Calculated properties

amorphous Al2O3 surface with an OH density of 7.2 nm⁻², Mo(CO)6 adsorbed on a full inhibitor layer of butyl(dimethylamino)dimethylsilane (bound by SiMe2(nBu)(NMe2) + H* → SiC6H15* + C2H7N; 2.7 per nm²), less one molecule per cell,, simulation cell cross-section 1.11 nm²; ωB97M-V//r2SCAN+rVV10 (remark: not checked against measurements; one patch of a glass that a learned potential made; the reference layer relaxed to a lower form; the slab has a lower form); molecular E_ads, negative for exothermic adsorption: -0.52 eV
methylated amorphous SiO2 with 2.8 Si-CH3/nm² and 1.4 OH/nm² (model of SiOCH), (ethylcyclopentadienyl)(pyrrolyl)ruthenium adsorbed on a full inhibitor layer of bis(dimethylamino)dimethylsilane (bound by SiMe2(NMe2)2 + H* → SiC4H12N* + C2H7N; 0.7 per nm²), simulation cell cross-section 1.45 nm²; ωB97M-V//r2SCAN+rVV10 (remark: not checked against measurements; one patch of a glass that a learned potential made; the slab may have a lower form); molecular E_ads, negative for exothermic adsorption: -0.79 eV
non-crystalline Si3N4 with 4.3 surface NH2 and 4.3 surface NH per square nanometer, MoCl5 adsorbed on a full inhibitor layer of CF3COOH (bound by CF3COOH + NH2* → C2O2F3* + NH3; 3.4 per nm²), less one molecule per cell,, simulation cell cross-section 1.16 nm²; rev-vdW-DF2//r2SCAN+rVV10 (remark: not checked against measurements; one patch of a glass that a learned potential made; the slab has a lower form); molecular E_ads, negative for exothermic adsorption: -0.88 eV
amorphous HfO2 surface with an OH density of 6.7 nm⁻², methylsilane adsorbed, simulation cell cross-section 1.19 nm²; rev-vdW-DF2//r2SCAN+rVV10 (remark: not checked against measurements; one patch of a glass that a learned potential made); molecular E_ads, negative for exothermic adsorption: -0.49 eV
bare Ru(0001), HfCl4 adsorbed on a full inhibitor layer of hexafluoroacetylacetone (enol) (bound by Hhfac → C5HO2F6* + ½ H2; 2.5 per nm²), 1.57 nm² cell; optB88-vdW//r2SCAN+rVV10 (remark: not checked against measurements); molecular E_ads, negative for exothermic adsorption: -0.49 eV
bare W(110), bis(cyclopentadienyl)dihydridomolybdenum adsorbed on a full inhibitor layer of bis(dimethylamino)dimethylsilane (bound by SiMe2(NMe2)2 → SiC4H12N* + C2H6N*; 1.3 per nm²), less one molecule per cell,, 1.48 nm² cell; optB88-vdW//r2SCAN+rVV10 (remark: not checked against measurements); molecular E_ads, negative for exothermic adsorption: -3.87 eV
bare NiAl(110) slab, HfCl4 adsorbed, simulation cell cross-section 0.92 nm²; r2SCAN+rVV10 (remark: not checked against measurements); molecular E_ads, negative for exothermic adsorption: -1.55 eV
bare Mo(110), MoCl5 adsorbed on a full inhibitor layer of p-toluidine (bound by toluidine → C7H8N* + ½ H2; 2.0 per nm²), 1.54 nm² cell; rev-vdW-DF2//r2SCAN+rVV10 (remark: not checked against measurements; the adsorbed precursor is ionized, so this holds only at about one per cell); molecular E_ads, negative for exothermic adsorption: -2.57 eV